| Compound | Space group | Case | Functional | Remark | Result |
|---|---|---|---|---|---|
| Ni$_{5}$ZnGa$_{2}$ | Cmmm, orthorhombic | - | r²SCAN | - | magnetic moment 0.00 μB/atom |
| IrV on amorphous Al2O3 | - | - | r²SCAN | a learned potential made the glass | Φ$_{m}$,vac (separated metal slab) 4.20 eV; work of separation W$_{sep}$ without relaxation 2.49 J/m2 |
| rhombohedral Al$_{2}$O$_{3}$(01$\bar{1}$2)/tetragonal CuGaSe$_{2}$(101) heterojunction | - | - | r2SCAN+rVV10 with HSE06 band edges | - | VBO (Al$_{2}$O$_{3}$ − CuGaSe$_{2}$) -3.10 eV; CBO (Al$_{2}$O$_{3}$ − CuGaSe$_{2}$) 3.74 eV |
| I-4 Cu2ZnGeTe4(100) on P-4m2 AlInP2(100) [zincblende (110)] | - | - | r2SCAN+rVV10 | - | interfacial work of separation 0.895 J/m2; closest atomic contact across the interface 2.23 Å; interfacial dipole energy 0.372 eV |
| R-3c Al2O3(0001) on P-4m2 AlInP2(100) [zincblende (110)] | - | - | r2SCAN+rVV10 with HSE06 band edges | - | VBO (Al$_{2}$O$_{3}$ − AlInP$_{2}$) -2.15 eV; CBO (Al$_{2}$O$_{3}$ − AlInP$_{2}$) 3.86 eV |
| ZrNi$_{2}$Be$_{3}$(110) slab | Cmmm, orthorhombic | non-spin-polarized | r²SCAN | - | surface energy 2.41 J/m2 |
| CoNi$_{7}$Si$_{8}$ | P$\bar{1}$, triclinic | - | r²SCAN | - | incompressibility 185 GPa |
| 1L MoSSe (Se side down) contacted by Ti(11$\bar{2}$0) | - | - | r2SCAN+rVV10 with HSE06 band edges | the sheet didn't stay whole; this method failed a lab check: a barrier's change between two contacts, against spectra | electron Schottky barrier 1.03 eV; hole Schottky barrier 0.917 eV |
| hexagonal V$_{2}$AlC(10$\bar{1}$0)/B1 NdTe(100) junction | - | - | r2SCAN+rVV10 | - | interfacial work of separation 1.35 J/m2; closest atomic contact across the interface 2.52 Å; work function of V$_{2}$AlC minus that of NdTe 1.18 eV |
| Si$_{0.1875}$Ge$_{0.6875}$Sn$_{0.125}$/Si, coherently strained to (001)-oriented Si$_{0.78125}$Ge$_{0.21875}$ | - | - | HSE06 with spin–orbit coupling | - | CBO (Si − Si$_{0.1875}$Ge$_{0.6875}$Sn$_{0.125}$) -0.360 eV; computed band gap of Si 0.979 eV |
| rhombohedral CrCl$_{3}$(0001)/monoclinic MnPS$_{3}$(001) junction | - | - | r2SCAN+rVV10 | - | interfacial work of separation 0.245 J/m2; closest atomic contact across the interface 3.70 Å; interfacial dipole energy -0.0204 eV |
| R-3c CaCO3(10-14) on P4/mmm Ca3BN3(110) | - | - | r2SCAN+rVV10 with HSE06 band edges | - | VBO (CaCO$_{3}$ − Ca$_{3}$BN$_{3}$) -3.69 eV; CBO (CaCO$_{3}$ − Ca$_{3}$BN$_{3}$) 2.15 eV |